Crystal & Space group & Method & Remark & Result \\
\hline
LiSrTlCl6 & P312 & LDA & - & directionally averaged hole effective mass (harmonic mean) 1.348 m_e \\
Mg2HgSSe2 & P3m1 & WC & - & directionally averaged hole effective mass (harmonic mean) 0.214 m_e \\
Hg4Zn4Se5S3 & P1 & HSE06 & - & directionally averaged hole effective mass (harmonic mean) 0.262 m_e; enthalpy of mixing ΔH$_{mix}$ from the Pna21 end members HgZnS$_2$ and HgZnSe$_2$ 2.133 meV per atom \\
Li2AgIrCl6 & P-3m1 & SCAN & - & directionally averaged hole effective mass (harmonic mean) 2.196 m_e \\
tetragonal AsCaNaO$_4$ & I-4 & r2SCAN & doubtful & directionally averaged hole effective mass (harmonic mean) 9.263 m_e \\
rhombohedral HfI$_6$K$_2$ & R-3 & vdW-DF & doubtful & directionally averaged hole effective mass (harmonic mean) 1.491 m_e \\
monoclinic Mg$_6$STe$_5$ & Pm & EV93 & - & directionally averaged hole effective mass (harmonic mean) 0.609 m_e \\
tetragonal GeO$_8$Sn$_2$Zr & I-4 & r2SCAN & doubtful & directionally averaged hole effective mass (harmonic mean) 3.054 m_e \\
orthorhombic KLaPbSeTe$_2$ & Cmcm & vdW-DF-cx & - & directionally averaged hole effective mass (harmonic mean) 0.656 m_e \\
orthorhombic AlOPZn & Pca2$_1$ & AK13 & - & directionally averaged hole effective mass (harmonic mean) 1.015 m_e \\
monoclinic AuCaO$_2$ & C2/m & WC & - & directionally averaged hole effective mass (harmonic mean) 0.621 m_e \\
tetragonal GeMg$_2$N$_4$Si & I-4 & PBEsol & doubtful & directionally averaged hole effective mass (harmonic mean) 1.378 m_e \\
cubic AsLaPd & F-43m & AM05 & - & directionally averaged hole effective mass (harmonic mean) 0.163 m_e; G$_{VRH}$ 26.45 GPa; modulus of elasticity (Hill average) 72.45 GPa; elastic constant C$_{11}$ 143.2 GPa; elastic constant C$_{12}$ 67.37 GPa \\
Cd4HgS4Se & R3m & r2SCAN & - & directionally averaged hole effective mass (harmonic mean) 0.286 m_e \\
trigonal GaHPRb & P3m1 & LDA & - & directionally averaged hole effective mass (harmonic mean) 0.464 m_e \\
rhombohedral CsSTeY & R3m & r2SCAN & - & directionally averaged hole effective mass (harmonic mean) 0.456 m_e \\
monoclinic Ba$_2$GeSe$_6$Si & C2 & PBEsol & - & directionally averaged hole effective mass (harmonic mean) 0.472 m_e; highest Γ-point phonon frequency of the simulation cell 454.1 cm-1 \\
trigonal Ge$_2$Pb$_4$SeTe$_5$ & P3m1 & TASK & - & directionally averaged hole effective mass (harmonic mean) 0.138 m_e \\
monoclinic Cd$_2$Hg$_4$S$_5$Se & Cm & r2SCAN+D4 & - & directionally averaged hole effective mass (harmonic mean) 0.141 m_e; enthalpy of mixing ΔH$_{mix}$ from the Cmc21 end members CdHg$_2$S$_3$ and CdHg$_2$Se$_3$ 3.977 meV per atom \\
cubic Br$_3$SbSr$_3$ & Pm-3m & SG4 & - & directionally averaged hole effective mass (harmonic mean) 0.307 m_e; G$_{VRH}$ 17.08 GPa; modulus of elasticity (Hill average) 42.51 GPa; elastic constant C$_{11}$ 69.60 GPa; elastic constant C$_{12}$ 6.80 GPa \\
MgGa2Se4 & I-4 & rev-vdW-DF2 & - & directionally averaged hole effective mass (harmonic mean) 0.381 m_e \\
rhombohedral ordered Ga$_{0.4}$Al$_{0.6}$N & R3m & mTASK & - & directionally averaged hole effective mass (harmonic mean) 0.550 m_e \\
SnPtO4 & Fdd2 & r2SCAN & - & directionally averaged hole effective mass (harmonic mean) 2.343 m_e; enthalpy of mixing ΔH$_{mix}$ from the Pnnm end members PtO$_2$ and SnO$_2$ 19.53 meV per atom \\
rhombohedral Ca$_2$LaO$_6$Ta & R-3 & PBEsol & - & directionally averaged hole effective mass (harmonic mean) 2.751 m_e; G$_{VRH}$ 63.01 GPa; modulus of elasticity (Hill average) 163.2 GPa; elastic constant C$_{11}$ 246.5 GPa; elastic constant C$_{12}$ 114.3 GPa \\
tetragonal Ag$_2$BeSe$_4$Ti & I-4 & SCAN+rVV10 & - & directionally averaged hole effective mass (harmonic mean) 1.154 m_e \\
tetragonal AlGaS$_4$Sr & P4/nbm & PBEsol & - & directionally averaged hole effective mass (harmonic mean) 0.877 m_e; G$_{VRH}$ 23.84 GPa; modulus of elasticity (Hill average) 59.40 GPa; elastic constant C$_{11}$ 62.20 GPa; elastic constant C$_{12}$ 21.87 GPa; elastic constant C$_{13}$ 18.97 GPa \\
K2Li2MgZnTe4 & Cm & TASK & - & directionally averaged hole effective mass (harmonic mean) 0.755 m_e \\
tetragonal silver cadmium iodide & P-42m & LDA (VWN) & - & directionally averaged hole effective mass (harmonic mean) 0.542 m_e \\
rhombohedral B$_7$NSb$_6$ & R3 & TASK & - & directionally averaged hole effective mass (harmonic mean) 0.719 m_e \\
Ba2Nb2O7 & C2/m & PBEsol & - & directionally averaged hole effective mass (harmonic mean) 2.568 m_e; G$_{VRH}$ 15.48 GPa; modulus of elasticity (Hill average) 42.43 GPa; ν$_H$ 0.370; isotropic aggregate V$_P$ 4.166 km s⁻¹ \\
ScCu3Al2O6 & P-3m1 & LDA & doubtful & directionally averaged hole effective mass (harmonic mean) 1.392 m_e \\
rhombohedral Se$_2$SnZn & R3m & LDA & - & directionally averaged hole effective mass (harmonic mean) 0.319 m_e \\